Computed values

N-type carriers in monoclinic antimony(III) selenide [No. 11] was studied in HSE06 + SOC, where its peak thermoelectric power factor per relaxation time at 300 K equals 6.3 ×10¹⁰ W/(m K² s), its peak thermoelectric power factor per relaxation time at 600 K equals 20 ×10¹⁰ W/(m K² s) and its peak thermoelectric power factor per relaxation time at 900 K equals 36 ×10¹⁰ W/(m K² s).

monoclinic Pb<sub>6</sub>S<sub>5</sub> [No. 12] was studied in HSE06 + SOC, where its intrinsic electron or hole concentration at 300 K equals 1.3e+20 cm⁻³, its intrinsic electron or hole concentration at 600 K equals 1.8e+20 cm⁻³ and its intrinsic electron or hole concentration at 900 K equals 2.8e+20 cm⁻³.

Within r2SCAN, monoclinic LuYO<sub>2</sub>(O<sub>2</sub>) [No. 8] is found to have a frequency ω of the strongest infrared-active mode of 307 cm^-1, an I<sub>IR</sub> of the strongest band of 918 km/mol, a total intensity of the IR-active modes of 3320 km/mol and a wavenumber of the highest-lying longitudinal polar phonon of 909 cm^-1.

orthorhombic YRhAl [No. 62] was studied in r2SCAN, where its plasma frequency along the a axis equals 3.8 eV, its plasma energy ħω_p in the b direction equals 4.6 eV and its ω<sub>p</sub> (E ∥ c) equals 2.1 eV.